Simulation summary

Within r²SCAN+rVV10, a surface Ti atom (bonded to 5 N, and to 2 C of the adsorbate; 0.1 Å below the adsorbate-free surface's top heavy atom) beside intact adsorbed benzaldehyde on bare (100) face of TiN (areal coverage of 0.86 per square nanometer) is found to have a minimum Ti–N bond length of 2.08 Å, a longest Ti–N bond length of 2.16 Å, a shortest Ti(surface)–C(adsorbate) bond length of 2.54 Å and a distance from Ti to its farthest bonded C neighbour in the adsorbate of 2.60 Å.

Within r²SCAN+rVV10, a Ti atom (bonded to 4 N, and to O of the surface) of intact adsorbed Ti(NMe2)4 on bare, unpassivated amorphous InGaZnO<sub>4</sub> (areal coverage of 0.86 per square nanometer) (remark: one small patch, and a learned potential made the glass; at best metastable, as a reacted form is lower) is found to have a minimum Ti–N bond length of 1.89 Å, a longest Ti–N bond length of 2.20 Å, a Ti–O bond length to the surface of 2.00 Å and a height above the topmost non-hydrogen atom of the adsorbate-free surface of 1.0 Å.